compound	theory	lowest optical phonon at the zone centre (negative if imaginary) [cm⁻¹]	mean electronic relative permittivity	long-wavelength refractive index (mean over directions)	observed
alpha-gallium(III) nitride	DFT (PBE)	137.4	5.984	2.446	electronic permittivity 5.35 (hexagonal, 298 K), refractive index 2.33 (wurtzite, visible range)